When W_Al in tetragonal AlGaSb2 (space group #115) (ordered alloy) is calculated with r2SCAN+rVV10, the shortest W–Sb bond length, q = +1 is 2.66 Å, the tungsten displacement from the lattice site in the +1 charge state is 0.04 Å, the shortest W–Sb bond length, q = -1 is 2.62 Å and the tungsten displacement from the lattice site in the -1 charge state is 0.02 Å.